First-principles data

formula & space group & case & theory & remark & result \\
\hline
Rh2ZnB & Cmcm & (110) surface, 13.9 Å film & GGA-PBEsol & - & density of states within about 0.2 eV of the Fermi level 0.391 states/eV per atom \\
strontium metasilicate & Pna2_1, #33 & Sb dopant on a Si site, 1 in every 8 substituted & r²SCAN+rVV10 & - & net spin moment of the cell 1 μB; largest spin moment on one atom 0.283 μB \\
SrCaAg intermetallic & C2/m, #12 & (010) surface plane, 8.7 Å thick & HSE & doubtful: it includes the strain energy of another functional's geometry & surface energy 0.52 J/m² \\
TaV5Nb & P-1 & - & PET-OMat-S (machine-learned potential) & - & shear modulus (Hill average) 25.45 GPa; Young's modulus (Hill average) 72.61 GPa; highest zone-centre vibration of the computed cell 259.5 cm⁻¹; energy of mixing from Ta6Nb and V6Nb in the R-3 structure 22.50 meV/atom; Poisson's ratio (Hill average) 0.426; longitudinal speed of sound in a polycrystal 4.862 km/s \\